Crystal, Functional, Remark, Dissociation energy at 0 K [eV]
the gas-phase dissociation AlMe2Et⁺ → AlMe2⁺ + C2H5, ωB97M-V//ωB97X-D3(BJ), not checked against measurements, 1.02
GeH3(SH)⁺ → GeH3⁺ + SH (gas phase), ωB97M-V//ωB97X-D3(BJ), not checked against measurements, 1.76